Computed values

formula & space group & system & functional & remark & net μ_spin per cell [μ_B] \\
\hline
Cd2Hg3ZnSe6 & P3m1 & neutral Hg vacancy (site 2 of 3), 36-atom cell & HSE06 & doubtful & 0.000 \\